DFT results

tetragonal ADA (H6AsNO4), tin-on-arsenic substitution, 1-in-4 replacement by AM05 (remark: doubtful: the cell's symmetry or starting geometry may have kept it from a lower structure) -> maximum site-projected spin moment 0.231 Bohr magnetons
VCrTlI6(11-20) [P312], 14.2-Å-thick slab by r²SCAN -> maximum site-projected spin moment 3.336 Bohr magnetons
Na5NpO6 [C2/m], neutral O vacancy (site 2 of 2), 36-atom cell by GGA-PBEsol (remark: doubtful) -> maximum site-projected spin moment 0.941 Bohr magnetons
Mg4MnSTe4 [I-4], (100) surface, 9.8 Å film by HSE -> maximum site-projected spin moment 4.497 Bohr magnetons
MnK4Cl6 [Im-3m] by GGA-PBEsol -> maximum site-projected spin moment 4.444 Bohr magnetons
ZnNdAsO [P4/nmm] by HISS -> maximum site-projected spin moment 2.875 Bohr magnetons
Na3LiNpO5 [Cm] by HSE -> maximum site-projected spin moment 1.230 Bohr magnetons
Ni3Mg5O8 [R-3m] by PBEsol+SOC -> maximum site-projected spin moment 1.527 Bohr magnetons, maximum magnitude of the site-projected orbital moment 0.137 Bohr magnetons